Computed values

compound, case, functional, remark, result
otherwise H-saturated Ge(001)(2×1), "reaction SiH4(g) → SiH3* + H* (dissociative adsorption) at the two atoms of one dimer (bare Ge and bare Ge), 2.56 nm² cell", HSE06-D3(BJ)//r²SCAN+rVV10, r2SCAN+rVV10 missed its lab check on barriers, activation barrier (from the adsorbed state) 0.62 eV; transition-state energy (relative to the separated reactants) 0.17 eV; reverse barrier 1.96 eV; overall barrier (largest rise from any state to a later one) 0.62 eV
clean (001) surface of silicon with 2×1 periodicity, "reaction PH3(g) → PH2* + H* (dissociative adsorption) at neighbouring atoms of two dimers in one row (bare Si and bare Si), 2.36 nm² cell", r²SCAN+rVV10, this method missed its lab check on barriers; the path was followed in a higher electronic state, activation barrier (from the adsorbed state) 0.43 eV; transition-state energy (relative to the separated reactants) -0.87 eV; reverse barrier 1.39 eV
a-Al2O3 with an OH site density of 7.2 sites/nm², "reaction O-H* + Ru(EtCp)2 → O-Ru(EtCp)* + EtCpH (Ru(EtCp)2 = bis(ethylcyclopentadienyl)ruthenium) at a full inhibitor layer of acetylacetone (enol) (bound by Hacac + OH* → C5H7O2* + H2O; 3.6 per nm²), 1.11 nm² cell", ωB97M-V//r²SCAN+rVV10, "not checked against measurements; crowded by its periodic images; from a constrained structure, not a true saddle; one patch of a glass that a learned potential made; the slab has a lower form", activation barrier (from the adsorbed state) 4.81 eV
α-cristobalite SiO2(101) with 4.9 Q3 silanols (single Si-OH) per nm², "reaction O-Hf(C5H5)(NMe2)2* + H2O + H2O → O-Hf(C5H5)(NMe2)(OH)* + HNMe2 + H2O (co-reactant's ligand exchange; following O-H* + HfCp(NMe2)3 → O-Hf(C5H5)(NMe2)2* + HNMe2; the grafted Hf is bonded to one O of the surface), 1.63 nm² cell", ωB97M-V//r²SCAN+rVV10, r2SCAN+rVV10 missed its lab check on barriers, "activation barrier (from the adsorbed state) 0.09 eV; transition-state energy (relative to the separated reactants) -0.47 eV; reverse barrier (from the adsorbed products) 1.02 eV; overall barrier (largest rise from any state to a later one, desorption included) 0.99 eV"
"bare cubic TaN(100), distorted", "reaction HfI4 → HfI3* + I*, 1.54 nm² cell", rev-vdW-DF2//r²SCAN+rVV10, r2SCAN+rVV10 missed its lab check on barriers; its electronic state is in doubt; the ideal slab's distortion is peculiar to this cell, activation barrier (from the adsorbed state) 0.70 eV
bare TiN(100), "reaction Hacac → acac* + H* (by O-H scission, with the H going to the surface's N; Hacac = acetylacetone (enol)), 1.16 nm² cell", rev-vdW-DF2//r²SCAN+rVV10, r2SCAN+rVV10 missed its lab check on barriers; a structure isn't fully relaxed, activation barrier (from the adsorbed state) 0.78 eV; transition-state energy (relative to the separated reactants) -0.92 eV
"NH2/NH-terminated amorphous Si3N4 (4.3 NH2/nm², 4.3 NH/nm²)", "reaction N-H* + Ru(PhEt)(Et-chd) → N-Ru(Et-chd)(PhEt·H)* (Ru(PhEt)(Et-chd) = (1-ethyl-1,4-cyclohexadiene)(ethylbenzene)ruthenium), 1.16 nm² cell", r²SCAN+rVV10, this method missed its lab check on barriers; a lower path may exist; crowded by its periodic images; its edge-sharing tetrahedra may be unusually reactive; one patch of a glass that a learned potential made; the adsorbed and transition states count from slightly different forms of the surface; the reference surface relaxed to a lower form; the slab has a lower form, activation barrier (from the adsorbed state) 1.97 eV
Si(110) surface with its remaining dangling bonds terminated by H, "reaction SiH2Cl* + H* → SiH2* + HCl(g) (elimination from an adsorbed fragment; the group's Cl leaves with the other site's H) at two bonded surface atoms (Ge-SiH2Cl and Ge-H), 1.25 nm² cell", HSE06-D3(BJ)//r²SCAN+rVV10 with a CCSD(T) cluster correction, not checked against measurements; no saddle was found; the path's product lies well above the lowest, activation barrier 3.08 eV